{"compound": "Ba3Pt4Sn4", "space_group": "I-43m", "method": "r²SCAN", "calculated Eg (with SOC) [eV]": 0.00}
{"compound": "Cd2F9HgTl3", "space_group": "No. 164", "method": "HSE06", "calculated band gap [eV]": 4.72}